Task: estimate the r2SCAN result for the (111) Ca2AuGa7 surface (space group P4mm, tetragonal).
Answer: surface energy γ 0.84 J m-2

Q: What does HSE06 give for Mg2Ge3O8 (space group P63mc, hexagonal)?
A: The computed energy band gap is 4.86 eV.

Task: estimate the r2SCAN result for interstitial F in Ti4TaC4 (space group I4/m, tetragonal).
Answer: F binding energy (one added atom) 3.75 eV, V(host + one F atom) − V(host) 2.4 Å^3 and ΔM_tot of the cell on adding one F atom 0.00 μ_B

Task: estimate the r2SCAN result for the (011) SrBi2 surface (space group P21/m, monoclinic).
Answer: surface energy γ 0.44 J m-2